A neutral Al vacancy (site 3 of 3) in Al5Ni3Co2 [P4/mmm, no. 123] (40-site supercell) was studied in PBEsol, where its density of states N(E) averaged over approximately E_F ± 0.4 eV equals 0.512 states/eV per atom.

A neutral Pt-on-Pd antisite defect (site 2 of 2) in Pd3PtTe8 [C2/m, no. 12] (36-site supercell) was studied in HSE06, where its density of states N(E) averaged over approximately E_F ± 0.4 eV equals 0.352 states/eV per atom.

Ba incorporated on the Sr sublattice in Hg3Sr [P63/mmc, no. 194] (substitution level 1/6) was studied in LDA, where its density of states N(E) averaged over approximately E_F ± 0.4 eV equals 0.452 states/eV per atom.

PtMgBa2O6 [Fm-3m, no. 225] was studied in HSE06, where its density of states N(E) averaged over approximately E_F ± 0.4 eV equals 0.580 states/eV per atom.

SnGe15 [P-42m, no. 111] was studied in r2SCAN+SOC, where its density of states N(E) averaged over approximately E_F ± 0.4 eV equals 0.028 states/eV per atom.

Sn incorporated on the In sublattice (9-fold site) in In3La5O [Fmmm, no. 69] (substitution level 1/12) was studied in r2SCAN+rVV10, where its density of states N(E) averaged over approximately E_F ± 0.4 eV equals 0.837 states/eV per atom.

Within PBEsol, the neutral N self-interstitial in TiHf6N7 [R-3, no. 148] (28-site supercell) is found to have a density of states N(E) averaged over approximately E_F ± 0.4 eV of 0.292 states/eV per atom.

Ga incorporated on the Al sublattice in AlMn [P4/mmm, no. 123] (doped with 10% gallium) was studied in PBEsol, where its density of states N(E) averaged over approximately E_F ± 0.4 eV equals 0.587 states/eV per atom, its spin polarization near E_F equals -39.22 %, its total magnetic moment per cell equals 22.6 μB and its max. atomic spin moment m_s equals 2.307 μB.

Pt6TiY [P4/mmm, no. 123] was studied in MS-B86bl, where its density of states N(E) averaged over approximately E_F ± 0.4 eV equals 0.444 states/eV per atom.

Within LDA, Sn incorporated on the Al sublattice in AlZnCuNi [P4mm, no. 99] (substitution level 1/8) is found to have a density of states N(E) averaged over approximately E_F ± 0.4 eV of 0.342 states/eV per atom.

Within HSE03, a neutral Cu-on-Se antisite defect in Cu3MoSe4 [P-43m, no. 215] (32-site supercell) is found to have a density of states N(E) averaged over approximately E_F ± 0.4 eV of 0.471 states/eV per atom.

Ti2MoC3 [Pnma] was studied in r2SCAN, where its density of states N(E) averaged over approximately E_F ± 0.4 eV equals 0.330 states/eV per atom.

A neutral Ge vacancy in RuCoSrGe2 [I-4m2, no. 119] (25-site supercell) was studied in BEEF-vdW, where its density of states N(E) averaged over approximately E_F ± 0.4 eV equals 0.605 states/eV per atom.

Mn incorporated on the Mg sublattice (next to 3 Al, 3 Ir, 4 Mg and 1 Pt) in Al2PtIrMg4 [P-6m2, no. 187] (substitution level 1/16) was studied in HISS, where its density of states N(E) averaged over approximately E_F ± 0.4 eV equals 0.373 states/eV per atom, its spin polarization near E_F equals 3.44 %, its total magnetic moment per cell equals 3.959 μB and its max. atomic spin moment m_s equals 4.536 μB.

A neutral Ni-on-W antisite defect in NiRu2W [P4/mmm, no. 123] (32-site supercell) was studied in PBEsol, where its density of states N(E) averaged over approximately E_F ± 0.4 eV equals 0.867 states/eV per atom.

PdNi4In [F-43m] was studied in LDA, where its density of states N(E) averaged over approximately E_F ± 0.4 eV equals 1.099 states/eV per atom.